Compound	System	Functional	Remark	Result
interstitial H near the interface of amorphous Al2O3 on amorphous InGa3Zn2O8	1.5 Å into the amorphous InGa3Zn2O8 from interface 2, bonded to 1 O at charge +1, bonded to 1 Al + 1 Zn at charge -1	HISS	one site in one model; one charge is only metastable; the glass itself may hold the carrier; the same calculation in HSE06 missed its lab check	transition level above valence band of amorphous InGa3Zn2O8 (+1/-1) 4.36 eV
V_O near the a-HfO2/a-InGa3Zn2O8 interface	layer: amorphous HfO2, distance from interface 1: 1.0 Å, bonded atoms: 3 Hf	TASK	one site in one model; one charge is only metastable; includes a wider rearrangement of the stack; a lower structure may be missing; the same calculation in HSE06 missed its lab check	transition level above valence band of amorphous InGa3Zn2O8 (+2/+1) 3.86 eV; transition level above valence band of amorphous InGa3Zn2O8 (+2/0) 3.67 eV